MgCo₄P₂ (P4₂/mnm, #136) was studied in DFT-r2SCAN, where its mean Bader basin volume (Mg) equals 5.4 Å³, its mean Bader basin volume (Co) equals 11.1 Å³ and its mean Bader basin volume (P) equals 16.1 Å³.